Simulation summary

amorphous Si₃N₄ surface with 4.3 NH₂ and 4.3 NH groups per nm², as against an amorphous SiO₂ surface with 4.1 OH groups per nm², initial uptake of MoCl5 after the inhibitor trimethoxy(propyl)silane (100 Pa; a full layer wherever it stays), precursor at 10 Pa by transition-state theory on r2SCAN+rVV10 (no better than guessing on published processes) (remark: this method missed its lab check on sticking probabilities; first steps on ideal surfaces, not a film's selectivity; one patch of a glass that a learned potential made; the slab has a lower form; this approach missed its lab check on selectivity; uptake on Si3N4 may be too high; uptake on SiO2 may be too low) => log10 of the ratio of the uptake rate on Si₃N₄ to that on SiO₂ at 250 °C 1.0, log10 of the ratio of the uptake rate on Si₃N₄ to that on SiO₂ at 400 °C 1.7, log10 of the ratio of the uptake rate on Si₃N₄ to that on SiO₂ at 550 °C 1.7